Calculated properties

monoclinic HfO2, As on the O site (As_{O}), at the O site with 4 Hf neighbors (average distance 2.20 Å), spin moment 0 μB in the +3 charge state and 1 μB in the +2 charge state, with the +2 charge state in a metastable structure; HSE (remark: it has rearranged away from the named sites; one charge is never the lowest (negative U); the host also self-traps holes; such energies were too low in their lab check); photon energy of vertical emission on hole capture at charge +2, if radiative: 1.86 eV; vertical photoionisation energy for hole release from charge state +3: 5.30 eV
beta-Si3N4 in P63/m, hexagonal, S on the N site (S_{N}), 3-fold Si-coordinated N site, mean distance 1.73 Å, total magnetic moment 1 μB for q = 0 and 0 μB for q = -1; HSE (remark: one charge is never the lowest (negative U); such energies were too low in their lab check); vertical PL energy, conduction band electron captured by the defect at q = 0: 0.73 eV; vertical absorption energy for exciting an electron from the defect at charge -1 to the conduction band: 3.39 eV; photon energy of vertical emission on hole capture at charge -1, if radiative: 2.38 eV; vertical photoionisation energy for hole release from charge state 0: 5.04 eV
wurtzite GaN in P63mc, hexagonal, Ge on the N site (Ge_{N}), N↑ − N↓ equivalent to 1 μB at q = 0 and 0 μB at q = -1; DD-r2SCAN (remark: such values missed their lab check); vertical PL energy, conduction band electron captured by the defect at q = 0: 1.05 eV; vertical absorption energy for exciting an electron from the defect at charge -1 to the conduction band: 2.15 eV; photon energy of vertical emission on hole capture at charge -1, if radiative: 1.54 eV; vertical photoionisation energy for hole release from charge state 0: 2.64 eV